amorphous multicomponent oxide with In, Ga and Zn cations in a mole ratio of 3:1:1, O atom (neighbours Ga at 1.84 Å (which has 4 O), Ga at 1.85 Å (3 O), Zn at 1.94 Å (4 O); 5.02 Å from the defect) at an O vacancy holding one H (charge 0; as H on metal; the missing O was bonded to 2 In and 2 Zn; nearest metals Zn at 1.8 Å, In at 2.1 Å, Zn at 2.5 Å, In at 2.5 Å and Zn at 3.7 Å) by r2SCAN (remark: not checked against measurements; a learned potential made the glass; it may ionize in a larger cell; this form is never the stable one in HSE06) => isotropic hyperfine interaction constant of the ¹⁷O nucleus -92.0 MHz, smallest-magnitude principal value of the ¹⁷O hyperfine tensor -83.0 MHz, intermediate-magnitude principal value of the ¹⁷O hyperfine tensor -84.0 MHz, principal ¹⁷O HFCC (largest in magnitude) -108 MHz
wurtzite ZnO (P63mc), S on O's site next to a vacancy of O, charge +1, spin 1/2, about Cs symmetry, nucleus: Zn with 2 O at 1.93 Å and 1 S at 2.24 Å, with the most spin by HSE06 (remark: this charge is never the stable one) => C_Q(⁶⁷Zn) 32.3 MHz, EFG asymmetry parameter η 0.48, N↑ − N↓ in the atom's Voronoi cell 0.198 electrons, s-orbital spin population in the atom's PAW sphere 0.024 electrons, local p-channel spin population (PAW-sphere projection) 0.043 electrons, d-orbital spin population in the atom's PAW sphere 0.005 electrons
gaseous PtOF2, name: difluorooxoplatinum by binary-encounter-Bethe (BEB) theory on Hartree-Fock orbitals with an ωB97M-V threshold (remark: not checked against measurements) => total ionization cross section at an incident electron energy of 12 eV 0.00793 Å²
fluorinated α-Al2O3(0001), with 5.1 terminal F and 5.1 bridging F per nm², etch step *AlF2 + HCl(g) → *AlF2-Cl + H (on 1 O) (HCl splitting its H-Cl bond), 1.37 nm² cell by r2SCAN+rVV10 (remark: charges from the smooth valence density) => Σq_Bader (gas-derived atoms, TS) -0.07 e, total Bader charge of the gas-derived atoms in the adsorbed product state -0.06 e
wurtzite GaN, Ca replacing Ga, charge 0, spin 1/2, about Cs symmetry, nucleus: Ga with 4 N at 1.92 to 1.98 Å, 1.98 Å from the atom with the most spin by HSE06 => e²qQ/h for ⁶⁹Ga 25.7 MHz, EFG asymmetry parameter η 0.24, N↑ − N↓ in the atom's Voronoi cell -0.006 electrons, s-orbital spin population in the atom's PAW sphere -0.005 electrons, local p-channel spin population (PAW-sphere projection) -0.011 electrons, d-orbital spin population in the atom's PAW sphere 0.009 electrons
reaction Ru(cymene)(tmm)* + O* → Ru(CH2C(CH)CH2)(cymene)* + OH* on Ru(0001) precovered with 5.0 O per nm², 1.59 nm² cell, cymene: p-cymene, tmm: trimethylenemethane by r2SCAN+rVV10//rev-vdW-DF2 (remark: the same calculation in rev-vdW-DF2 missed its lab check on clean surfaces' barriers; the clean surface's cell may differ in width) => transition-state destabilization relative to the clean surface, both energies referenced to the gas (positive = less stable) 0.50 eV
SiI₂OH(ads) → SiIOH(ads) + I(ads) on hexagonal MoSi₂(101̄1) (Si termination) by harmonic transition-state theory on r2SCAN+rVV10//rev-vdW-DF2 (remark: the same calculation in rev-vdW-DF2 missed its lab check on barriers; the surface itself rearranges; the barrier may be too low, as DFT didn't follow the whole path) => 300 °C reverse rate constant per site at unit coverages, log10(k/s⁻¹) 5.3
(100)-oriented Si₀.₅Ge₀.₅ with a bare surface (tilted dimers, p(2×2) superstructure), N atom (bonded to H and 2 C, and to Si of the surface) of intact adsorbed HNMe2, coverage 0.82 per nm² by r2SCAN ΔSCF on r2SCAN+rVV10 geometries (remark: not checked against measurements; one random arrangement of the alloy) => N 1s core-level shift relative to N bonded to H and 2 C in gas-phase HNMe2 1.32 eV, initial-state part of the N 1s shift (relative to N bonded to H and 2 C in gaseous HNMe2) 3.96 eV, final-state (screening) part of the N 1s shift (relative to N bonded to H and 2 C in gaseous HNMe2) -2.64 eV